DFT results

| Crystal | Space group | Case | Method | Remark | Segregation energy at the site closest to the fault plane (negative = bound) [eV] |
|---|---|---|---|---|---|
| Cu | #225 | Cu vacancy at the unstable stacking fault for 1/2[1-10](110) slip | r2SCAN | not checked against measurements | -0.925 |